Simulation summary

H interstitial in amorphous In-Y-O (In:Y = 5:1) by DD-PBE0 (remark: a learned potential made the glass; leaves out levels buried in the valence band) -> σ(occupied KS H level) over sites, q = -1 0.16 eV